Calculations on HfTiN2Cl2 (P2/m) with HSE06 yield a calculated band gap of 2.10 eV.